| Crystal | Case | Theory | Remark | Result |
|---|---|---|---|---|
| low-density amorphous structure of InGaZnO₄ at 5.53 grams per cubic centimetre | Ga atom (bonded to 4 O; 3.05 Å from the defect) at an O vacancy (charge +2; the missing O was bonded to 2 In and 1 Ga; nearest metals In at 2.4 Å, In at 2.5 Å, Ga at 2.9 Å, Ga at 3.0 Å and Zn at 3.1 Å) | r2SCAN meta-GGA | such values missed their lab check; a learned potential made the glass | ⁷¹Ga quadrupole coupling C_Q (eQV_zz/h) -15.5 MHz; quadrupole asymmetry parameter η 0.77 |
| a-Ga₂O₃ | Ga atom (neighbours O at 1.94, 1.95, 1.95 and 2.05 Å; H at 1.62 Å; nearest metal Ga at 2.93 Å; 1.62 Å from the defect) at an O vacancy holding one H (charge -1; as H on metal; the missing O was bonded to 3 Ga; nearest metals Ga at 1.6 Å, Ga at 1.9 Å, Ga at 2.4 Å, Ga at 3.2 Å and Ga at 3.5 Å) | r2SCAN meta-GGA | such values missed their lab check; a learned potential made the glass; metals trap two of the electrons, and in HSE06 such forms are almost never as stable as charge +1 | ⁷¹Ga quadrupole coupling C_Q (eQV_zz/h) 16.8 MHz; quadrupole asymmetry parameter η 0.61 |
| amorphous phase of In-Ga-Zn-O with 2:2:1 cation stoichiometry | Ga atom (bonded to 4 O; 3.50 Å from the defect) at interstitial H (charge -1; as a hydroxyl; nearest metals Zn at 2.4 Å, Zn at 2.5 Å, In at 2.8 Å, In at 2.9 Å and In at 2.9 Å) | HSE06 on r2SCAN geometries | such values missed their lab check; a learned potential made the glass; metals trap two of the electrons, and in HSE06 such forms are almost never as stable as charge +1; includes a lasting rearrangement of the glass | ⁷¹Ga quadrupole coupling C_Q (eQV_zz/h) -14.7 MHz |